[the study of a defect (r2SCAN+rVV10, against HSE06's band edges, with one trapped carrier's self-interaction removed)] InMg2LiTe4 in No. 31, antimony substitutional on tellurium (SbTe): defect's formation energy in mid-gap, under the growth that favours it = 1.32 eV
[rev-vdW-DF2] Zr2Rb2S3 in No. 166: volume = 26.7 Å³ per atom
[DFT-r2SCAN] La23TcO25(O2)11F in Pm, (100) surface (remark: may be polar): surface energy = 0.77 J/m²
[DFT-r2SCAN] (010)-oriented TaTi2O2N3 surface in No. 63: ionization energy = 6.28 eV
[r2SCAN+rVV10] Rb4Y2ZnHfO8 in Cmce: volume = 15.7 Å³ per atom
[r2SCAN+rVV10] (100)-oriented MgCs2Te2 surface in No. 132: semilocal ionisation energy = 3.61 eV, semilocal electron affinity = 0.96 eV
[DFT-r2SCAN] (111)-oriented CuPd2Sb surface in No. 225: surface energy = 1.05 J/m²
[r2SCAN+rVV10] KThPa2O3N3 in C2/m: magnetic moment = 0.00 μB per atom
[r2SCANh] Ag23S8Br8Cl in No. 6: formation energy = -0.27 eV per atom
[DFT-r2SCAN] LiMg4RhF12 in I41md, (101) surface (remark: may be polar): surface energy = 0.92 J/m²
[DFT-r2SCAN] GdSc15O24 in P1 (remark: the magnetic order is undecided): largest atomic moment = 6.83 μB, magnetisation = 0.16 T, lead of parallel spins over the best other order = 0.0 meV per magnetic atom
[DFT-r2SCAN] GaCdON in No. 29: electronic permittivity by r2SCAN = 5.70